First-principles data

[a study of an altermagnet's splitting in HSE06 (with r2SCAN+rVV10's k-mesh correction)] MgMnTe₂ (space group Pnnm): mean altermagnetic splitting in HSE06 = 0.098 eV
[a test of r2SCAN's magnetic order (no splitting calculated)] Cu₂(PO₄)F (space group C2/c): mean altermagnetic splitting in HSE06 = 0.000 eV
[a study of an altermagnet's splitting in HSE06 (with r2SCAN's k-mesh correction)] Li₂Mn₂OTe₂ (space group I4/mmm): mean altermagnetic splitting in HSE06 = 0.417 eV
[a test of r2SCAN+rVV10's magnetic order (no splitting calculated)] K₆MnS₄ (space group P6₃mc): mean altermagnetic splitting in HSE06 = 0.000 eV